Calculated properties

strontium copper ruthenium oxide (Sr2CuRuO6) in Cm by DFT-r2SCAN => ΔH_f -1.9 eV/atom
ReNCl4 in I4 by DD-r2SCANH with spin-orbit coupling => minimum direct energy gap less the fundamental gap with the dielectric-dependent hybrid DD-r²SCANH 0.18 eV